Simulation summary

AlInN3Sc (P3m1, trigonal), ε_biax = +1% in the (0001) plane, all other strains zero by WC -> computed min. direct gap 2.245 eV
Ga3Te2Se, sheet by PBE0@PBE -> computed min. direct gap 2.712 eV
GeSi9 (I-4, tetragonal) by HSE06@PBE -> computed min. direct gap 1.853 eV
AlB3N4 (Pmm2, orthorhombic), at p = 1 GPa by LDA -> computed min. direct gap 2.942 eV
Al2LaO6Sc (R3, rhombohedral) by GW (G₀W₀@PBE) -> computed min. direct gap 7.097 eV
S5SeZn6 (P3m1, trigonal) by PBE+D3(BJ) -> computed min. direct gap 1.647 eV
SiWO5 (I4mm), at 15 GPa by HSE06@PBE -> computed min. direct gap 3.841 eV
Ge3O8Sn (Cmmm, orthorhombic), +2.4% uniaxial deformation along [010], cell otherwise fixed by PBEsol -> computed min. direct gap 0.951 eV